DFT results

Compound, Space group, Theory, Reflectance at a wavelength of 450 nm [%], Reflectance at a wavelength of 550 nm [%], Reflectance at a wavelength of 633 nm [%], Reflectance at a wavelength of 650 nm [%]
Zn2Pt3Sr3, No. 63, DFT (r2SCAN), 42, 48, 51, 50